Simulation summary

Crystal & Symmetry & Case & Functional & Result \\
\hline
Sr₂GeO₄ & Fddd, No. 70 & - & HSE & a-axis lattice constant 6.584 angstrom; cell parameter along the b axis 10.51 angstrom; c 13.05 angstrom; calculated density 4.587 g/cm^3; average nearest-neighbor distance 1.968 angstrom; mean Ge–neighbor distance (4 nearest neighbors) 1.763 angstrom \\
Lu₂Si₂O₇ & P4₁2₁2, No. 92 & neutral point defect V_O (site 3 of 4), 44-atom cell, from the pure elements & r²SCAN & defect formation energy 6.11 eV \\
HfZrW2C4 & C2/m & (010) surface, 4.7 Å film & PET-MAD-S 1.6 (machine-learned potential) & E_surf 3.27 J/m^2 \\
YRh₂Zn₄ (100) & P4₂/mnm, No. 136 & 11.0 Å film & r2SCAN+SOC & work function φ 4.10 eV \\
InGa₂B₂Sb₅ (11-20) & R3m, No. 160 & 4.1 Å film & GGA-PBEsol & ionization potential (IP) 5.03 eV \\
Hg₂ZnO₃ & Cmc2₁, No. 36 & - & r2SCAN+D3(BJ) & ΔHf -0.71 eV/atom \\
GaAlBi2 & R3m & (11-20) surface, 11.2 Å film & r²SCAN & E_surf 0.44 J/m^2 \\
YRh₄Ga₆ & P-6m2, No. 187 & - & rev-vdW-DF2 & near-Fermi-level density of states (DOS, window half-width ≈ 0.4 eV) 0.407 states/eV per atom \\